rhombohedral In₅GaN₆ (R3), substitutional phosphorus on the nitrogen site (P(N)) (site 4 of 4), 1 in 12 by HSE06 (remark: doubtful: it includes the strain energy of another functional's geometry) => ΔE_sub 0.55 eV